Simulation summary

Ti8NbVCo2 (space group I4/mmm, no. 139) by PBEsol → density of states within about 0.4 eV of the Fermi energy 1.550 states/eV per atom
Ba2PtZnSb2 (space group Amm2, no. 38) by r²SCAN → density of states within about 0.4 eV of the Fermi energy 0.471 states/eV per atom, highest Gamma-point phonon wavenumber of the calculated cell 175.9 cm⁻¹
Ba4Mg4CuAg3 (space group I4mm, no. 107) by PBEsol → density of states within about 0.4 eV of the Fermi energy 0.765 states/eV per atom, polycrystalline shear modulus in the Voigt-Reuss-Hill approximation 9.39 GPa, VRH Young's modulus 24.84 GPa, highest Gamma-point phonon wavenumber of the calculated cell 227.6 cm⁻¹, alloy formation enthalpy from the P4/nmm parent compounds BaMgCu and BaMgAg 3.032 meV per atom, Poisson's ratio (Hill) 0.322
V2NbCN2 (space group Imm2, no. 44) by PBEsol → density of states within about 0.4 eV of the Fermi energy 0.312 states/eV per atom, polycrystalline shear modulus in the Voigt-Reuss-Hill approximation 154.7 GPa, VRH Young's modulus 394.3 GPa, Poisson's ratio (Hill) 0.274, longitudinal wave speed cL in a polycrystal 8.800 km/s, polycrystalline transverse sound velocity 4.909 km/s
Ag2CdSe4 (space group I4_1/a, no. 88) by rMS-RPBEl → density of states within about 0.4 eV of the Fermi energy 0.318 states/eV per atom
La3AsP (space group C2/m) by HSE06 → density of states within about 0.4 eV of the Fermi energy 0.561 states/eV per atom, alloy formation enthalpy from the P-3m1 parent compounds La3P2 and La3As2 2.957 meV per atom
HfV3O8 (space group Immm, no. 71) by r²SCAN → density of states within about 0.4 eV of the Fermi energy 0.342 states/eV per atom, spin polarization P close to the Fermi level 99.95 %, highest Gamma-point phonon wavenumber of the calculated cell 780.0 cm⁻¹, highest spin moment of any atom 1.025 Bohr magnetons
Cd3HgBi4As4 (space group P3m1) by PBEsol → density of states within about 0.4 eV of the Fermi energy 0.407 states/eV per atom, polycrystalline shear modulus in the Voigt-Reuss-Hill approximation 18.29 GPa, VRH Young's modulus 48.34 GPa, elastic modulus C11 76.80 GPa, elastic modulus C12 24.86 GPa, elastic modulus C13 36.17 GPa
InSn2Te3 (space group C2/m, no. 12) by PBEsol → density of states within about 0.4 eV of the Fermi energy 0.374 states/eV per atom
BaSr2ZrAl2O9 (space group P-3m1), +0.5% biaxial strain in the (0001) plane by MS1 → density of states within about 0.4 eV of the Fermi energy 0.599 states/eV per atom
Zr2Te4SeS (space group Pm, no. 6) by LDA → density of states within about 0.4 eV of the Fermi energy 0.211 states/eV per atom
1T-PtSe2 (space group P-3m1) by optB88-vdW → density of states within about 0.4 eV of the Fermi energy 0.262 states/eV per atom
AlB2-type manganese diboride by HISS → density of states within about 0.4 eV of the Fermi energy 0.085 states/eV per atom, highest spin moment of any atom 3.879 Bohr magnetons [observed: ordered moment 2.6 μB (for Mn, 77 K)]
LaHgHfAs3 (space group P2_1/m, no. 11) by PBEsol → density of states within about 0.4 eV of the Fermi energy 0.294 states/eV per atom, polycrystalline shear modulus in the Voigt-Reuss-Hill approximation 38.76 GPa, VRH Young's modulus 99.19 GPa, highest Gamma-point phonon wavenumber of the calculated cell 217.8 cm⁻¹, Poisson's ratio (Hill) 0.280, longitudinal wave speed cL in a polycrystal 3.707 km/s
La2MnCoSi6 (space group Amm2, no. 38) by BLYP → density of states within about 0.4 eV of the Fermi energy 0.482 states/eV per atom
Ti4In (space group Immm, no. 71) by HSE12 → density of states within about 0.4 eV of the Fermi energy 0.474 states/eV per atom
W8Al3C (space group P422, no. 89) by MS-PBEl → density of states within about 0.4 eV of the Fermi energy 0.617 states/eV per atom
Co2Pd5Pt (space group I4/mmm, no. 139) by r²SCAN → density of states within about 0.4 eV of the Fermi energy 0.890 states/eV per atom, spin polarization P close to the Fermi level -42.65 %, highest Gamma-point phonon wavenumber of the calculated cell 256.4 cm⁻¹, highest spin moment of any atom 2.364 Bohr magnetons
BaSrCu2Cr2As4 (space group C222, no. 21) by r2SCAN+rVV10 → density of states within about 0.4 eV of the Fermi energy 0.380 states/eV per atom, spin polarization P close to the Fermi level 93.66 %, highest spin moment of any atom 3.202 Bohr magnetons
HfMoSi4C6 (space group Pmm2, no. 25) by PBEsol → density of states within about 0.4 eV of the Fermi energy 0.182 states/eV per atom, polycrystalline shear modulus in the Voigt-Reuss-Hill approximation 72.91 GPa, VRH Young's modulus 196.1 GPa, Poisson's ratio (Hill) 0.344, longitudinal wave speed cL in a polycrystal 7.469 km/s, polycrystalline transverse sound velocity 3.639 km/s
Pt2In (space group P-1) by HSEsol → density of states within about 0.4 eV of the Fermi energy 0.278 states/eV per atom
BaZn2AgGa (space group I4mm, no. 107) by OFR2 → density of states within about 0.4 eV of the Fermi energy 0.511 states/eV per atom, alloy formation enthalpy from the I4mm parent compounds BaZn3Ga and BaAg3Ga -4.787 meV per atom
BaAg3Pb (space group Fmm2) by optB88-vdW → density of states within about 0.4 eV of the Fermi energy 0.464 states/eV per atom
BaAu5 (space group P6/mmm, no. 191) by HSE12s → density of states within about 0.4 eV of the Fermi energy 0.360 states/eV per atom, highest Gamma-point phonon wavenumber of the calculated cell 151.2 cm⁻¹